DFT results

RPBE on r2SCAN geometries predicts that a recoiling Sb atom in Sb2Te3 (tetradymite structure, PKA bonded to 6 Te, 140-atom supercell at 0 K, r2SCAN+rVV10 lattice, recoil along [-0.38 -0.62 1 0.15], 31° from the nearest bond direction, impact parameter 1.5 Å with the Te atom 2.6 Å ahead, single trajectory at 7.57 eV recoil energy) (remark: not checked against measurements) has a highest potential energy of any trajectory frame, referenced to the ideal crystal of 5.53 eV.